DFT results

| compound | method | remark | grain boundary energy [J/m²] |
|---|---|---|---|
| the Σ9 (5 5 11)/(1 1 13)[1-10] asymmetric tilt grain boundary in fcc Al | RPBE | the same calculation in r2SCAN missed its lab check; may depend on the cell's size | 0.384 |
| Σ3 (552)/(112)[1-10] asymmetric tilt grain boundary in fcc Rh | DFT-PBEsol | the same calculation in r2SCAN missed its lab check | 0.670 |
| asymmetric 38.8° grain boundary (-8 -11 10)/(16 -5 -2) (Σ95) in fcc Cu | DFT-PBEsol | not checked against measurements; sensitive to the k-points | 1.1 |
| the Σ25 (430)[001] symmetric tilt grain boundary in CsCl-type RuAl | DFT-PBEsol | not checked against measurements; may depend on the cell's size | 1.487 |
| Σ27 (115)[1-10] symmetric tilt grain boundary in bcc W | RPBE | the same calculation in r2SCAN missed its lab check | 2.585 |
| symmetric Σ19 [-111] tilt boundary on (532) planes in CsCl-type NiAl | DFT-PBEsol | not checked against measurements; may depend on the cell's size | 0.998 |
| Σ37 (750)[001] symmetric tilt grain boundary in bcc Ta | DFT-PBEsol | the same calculation in r2SCAN missed its lab check | 1.141 |